First-principles data

r²SCAN+rVV10 run on cubic SrS (100) on a tetragonal SnO2 (100) substrate finished: W_sep = 0.554 J m-2, minimum interfacial distance = 2.52 angstrom, interface dipole barrier = -1.67 eV
r²SCAN+rVV10 run on Pm-3m LaSn3(111) on Pm-3m MgPd(111) finished: W_sep = 2.21 J m-2, minimum interfacial distance = 2.62 angstrom, contact potential difference (CPD) = -0.731 eV
r²SCAN+rVV10 run on MAX-phase Ti2AlN (0001) on a cubic CoGa (110) substrate, fit 2 finished: W_sep = 4.73 J m-2, minimum interfacial distance = 2.45 angstrom, contact potential difference (CPD) = -0.142 eV
r²SCAN+rVV10 run on orthorhombic Ag3PS4 (010) on a hexagonal ZnS (10-10) [4H polytype] substrate finished: W_sep = 0.509 J m-2, minimum interfacial distance = 2.42 angstrom, interface dipole barrier = -0.215 eV
r²SCAN+rVV10 run on trigonal Si3N4 (10-10) on a rhombohedral TlBiS2 (01-12) substrate finished: W_sep = 1.36 J m-2, minimum interfacial distance = 1.73 angstrom, interface dipole barrier = 0.132 eV
r²SCAN+rVV10 run on monoclinic Y2Si2O7 (110) on a triclinic CaGe2O5 (10-1) substrate finished: W_sep = 1.42 J m-2, minimum interfacial distance = 2.17 angstrom, interface dipole barrier = 0.892 eV
r²SCAN+rVV10 run on hexagonal TaSi2 (10-10) on a tetragonal LaCuOS (102) substrate (remark: this method failed a lab check: work of separation) finished: W_sep = 2.03 J m-2
r²SCAN+rVV10 run on tetragonal Pd4Se (001) on a tetragonal MoSi2 (001) substrate finished: W_sep = 4.56 J m-2, minimum interfacial distance = 2.24 angstrom, contact potential difference (CPD) = 0.149 eV